crystal, space group, method, high-frequency dielectric constant, RI, Δn, below-bandgap Fresnel reflectance, α_el [Å³ per formula unit]
SrLaCoFeO6, Cm, HSE06 hybrid DFT, 9.76, 3.12, 0.024, 0.265, 20.3